Simulation summary

crystal & symmetry & functional & highest zone-centre vibration of the computed cell [cm⁻¹] \\
\hline
tetragonal CoRuSi$_4$ & P4/mmm & MACE-MPA-0 (machine-learned potential) & 399.3 \\